| compound | symmetry | system | functional | WF [eV] |
|---|---|---|---|---|
| CaLa2O2 | I4/mmm | (101) surface, 12.0 Å film | DFT-PBEsol | 2.17 |
| Hf4GeC2P | P-6m2 | (11-20)-oriented surface, t_film = 5.0 Å | DFT-r2SCAN | 3.57 |
| PdCrO4 | I41md | (110) surface, 6.7 Å film | DFT-PBEsol | 6.25 |
| RuCoCuAl | F-43m | (110)-oriented surface, t_film = 4.1 Å | DFT-r2SCAN | 4.54 |